First-principles data

formula & system & theory & remark & gas-phase electronic part of the Gibbs energy barrier at 25 °C [kJ/mol] & continuum solvation part of the Gibbs energy barrier at 25 °C [kJ/mol] & zero-point part of the Gibbs energy barrier at 25 °C [kJ/mol] & thermal enthalpy part of the Gibbs energy barrier at 25 °C [kJ/mol] & entropic (-TΔS) part of the Gibbs energy barrier at 25 °C [kJ/mol] \\
\hline
aqueous cleavage of the Si-Si bond of SiF-Si at a corner of a ten-atom cage cut from silicon and capped with H, as on a (111) face (a cluster model of silicon) by HF & 1 M etchant, 3 more waters treated explicitly, associative channel & ωB97M-V/SMD//B3LYP-D4 & this method missed its lab check; a lower path may exist & 81.8 & -35.5 & 2.6 & 1.4 & 49.8 \\
aqueous oxidation of the Si-Si bond of SiH3-SiH3 (a cluster model of silicon) by HO2⁻ & 1 M etchant, +3 explicit H2O, multi-step oxidation & ωB97M-V/SMD//B3LYP-D4 & this method missed its lab check & -60.6 & 65.7 & 2.6 & 2.0 & 41.2 \\
attack of aqueous OH⁻ on the SiGe cluster model Ge(GeH$_3$)(SiH$_3$)(OH)-GeH$_3$ with cleavage of the Ge–Ge bond & 1 M etchant, 3 more waters treated explicitly, associative channel & ωB97M-V/SMD//B3LYP-D4 & this method missed its lab check; ωB97M-V's barriers for Ge and SiGe are far above those from measured etch rates & -49.3 & 79.6 & -2.3 & -1.4 & 56.5 \\
the aqueous cleavage of the Si-C bond of Si(OH)3-C≡CH (a cluster model of a low-k film, as made or after a plasma) by OH⁻ & 3 further explicit waters, etchant at 1 mol/L, associative path & ωB97M-V/SMD//B3LYP-D4 & this method missed its lab check & 46.8 & 1.7 & -1.0 & -3.1 & 10.6 \\